At the SCAN+rVV10 level, YLu3Ni4Sb4 (space group P-43m, no. 215) (remark: doubtful: it includes the strain energy of another functional's geometry) shows an enthalpy of mixing ΔH_mix from the F-43m end members YNiSb and LuNiSb of 3.552 meV per atom. According to HSE06, Y3LuNi4Sb4 (space group P-43m) (remark: doubtful: it includes the strain energy of another functional's geometry) has an enthalpy of mixing ΔH_mix from the F-43m end members YNiSb and LuNiSb of 1.406 meV per atom.